With r2SCAN+rVV10, we obtain for the etch step (*O)SiF3 + H2O(g) → *OH + SiF3(OH)(g) (H2O breaking the last Si-O back bond; once the site has reacted with 2 HF) on amorphous SiO2 surface with 1.4 free OH/nm² (at the silicon atom originally bound to fluorine at 1.56, 1.57 and 1.58 Å and to oxygen at 1.59 Å, with the 1.59 Å bond being cleaved, 1.45 nm² slab model) (remark: one patch of a glass that a learned potential made; one site of one small amorphous model; the surface is metastable, as it has a lower form) a barrier ZPE correction (referenced to the adsorbed initial state) of -0.10 eV, a vibrational zero-point correction to the saddle-point energy relative to the infinitely separated reactants of 0.00 eV, a ΔZPE for reactant adsorption of 0.1 eV and a ΔZPE of reaction (isolated reactants to isolated products) of 0.04 eV.
With r2SCAN+rVV10, we obtain for the etch step (*Si)(*SiF)2SiF + F2(g) → (*Si)(*SiF)SiF2 + *SiF2 (F2 breaking the Si-Si chain bond) on slab of Si(110) whose top-layer atoms are each capped with one F (A_cell = 1.25 nm²) a barrier ZPE correction (referenced to the adsorbed initial state) of -0.02 eV, a vibrational zero-point correction to the saddle-point energy relative to the infinitely separated reactants of -0.01 eV and a ΔZPE for reactant adsorption of 0.02 eV.